- 3C-SiC (F-43m), Pd on C's site: DFT-r2SCAN number of unpaired electrons in the +2 charge state 0.0, number of unpaired electrons in the +1 charge state 1, number of unpaired electrons in the 0 charge state 0.0, on-site magnetic moment of Pd in the +1 charge state, integrated over the PAW sphere 0.04 Bohr magnetons
- Pt$_2$Si (I4/mmm), in tension along [110], other stresses relaxed: DFT-r2SCAN tensile stress (true) at 1% extension 3.20 GPa, tensile stress (true) at 1.75% extension 5.51 GPa, tensile stress (true) at 2.1% extension 6.10 GPa
- gas-phase reaction Zr(OMe)4(OH2) → Zr(OMe)4 + H2O: PBE0-D3(BJ) (remark: not checked against measurements) bond dissociation enthalpy, ΔH_298 36.3 kJ/mol, reaction entropy at 298 K and 1 bar 130 J/(mol K)
- hydrogenated amorphous silicon carbonitride (SiCN:H) with 21% H (modelled as Si46N32C26H28), one CO molecule, at one cell's bottleneck, in a ring of 11 Si, 7 C and 4 N atoms, centred 1.87 Å from the nearest atom of the undisturbed glass, closest contact O to H 2.07 Å: r2SCAN on r2SCAN+rVV10 geometries (remark: not checked against measurements; the glass is a bond-switching model; for the intact gas, which may also react with the glass) activation energy of permeability (peak of the lowest-barrier path across the glass, gas-phase reference) 0.77 eV
- a-InGaZnO$_4$ (cooling rate 270 K/ps), O atom (bonded to 2 Ga and 1 Zn at 1.84 to 1.99 Å), defect-free, quenched sample 5: r2SCAN with semicore states (remark: such values missed their lab check; a learned potential made the glass) ¹⁷O quadrupole coupling C_Q (eQV_zz/h) 4.23 MHz
- brookite TiO$_2$ with 3 Ti replaced by Hf in a cell of 8 formula units, one quasi-random cell, stress-free, space group P1: HSE06 on r2SCAN+rVV10 geometries (remark: not checked against measurements; the brookite cell's phonons weren't tested) calculated bandgap energy 4.25 eV
- Sc-W co-doped m-Hf$_{0.5}$Zr$_{0.5}$O$_2$ (P21/c), 6.25 cat% Sc and 3.12 cat% W, stress-free, one quasi-random Zr15Hf14Sc2WO64 cell: r2SCAN+rVV10 (remark: not checked against measurements) shortest cell edge in the pseudocubic setting 5.101 Å, intermediate edge length of the pseudocubic cell 5.198 Å, max(a$_{pc}$, b$_{pc}$, c$_{pc}$) 5.268 Å
- wurtzite AlN with Be on 12.5% of the cation sites and Si on 12.5% of the cation sites, stress-free, one quasi-random Al36Be6Si6N48 cell, uniform polarization reversal through the layered hexagonal structure: DFT-r2SCAN (remark: the same calculation in r2SCAN+rVV10 missed its lab check; real films switch at far lower fields) forward-switching intrinsic E$_c$, from the steepest gradient of the energy–polarization path 34.7 MV/cm, ideal coercive field from the steepest point of the switching energy profile, backward 33.8 MV/cm